According to PBE0-D3(BJ), the gas-phase reaction Sn(NEt2)2 → Sn(NHEt)(NEt2) + C2H4 has a size of the imaginary frequency along the reaction coordinate at the transition state of 1138 cm⁻¹, a d(C-H) of the breaking bond in the transition state of 1.676 angstrom, a d(N-C) of the breaking bond in the transition state of 1.521 angstrom and a d(N-H) of the forming bond in the transition state of 1.166 angstrom. At the transition-state theory with Eckart tunneling on PW6B95-D3(BJ)//ωB97X-D3(BJ) level, the gas-phase reaction Al(CH3CH(CH3)O)(CH3)2 + SiH(NH2)3 → AlH(CH3CH(CH3)O)(CH3) + Si(CH3)(NH2)3 (second reactant: a molecular model of a hydride on nitride; surface modeled: silicon nitride) (remark: not checked against measurements; the pair has a much lower bound form, so the molecule may stay on the site instead; another of the model's groups binds in the highest saddle, which may lie too low) shows a log₁₀ of the rate coefficient in cm³ molecule⁻¹ s⁻¹ at 100 °C in the high-pressure limit of -22.5, a log₁₀ of the rate coefficient in cm³ molecule⁻¹ s⁻¹ at 200 °C in the high-pressure limit of -21.5, a log₁₀ of the rate coefficient in cm³ molecule⁻¹ s⁻¹ at 300 °C in the high-pressure limit of -20.9 and a log₁₀ of the rate coefficient in cm³ molecule⁻¹ s⁻¹ at 400 °C in the high-pressure limit of -20.4.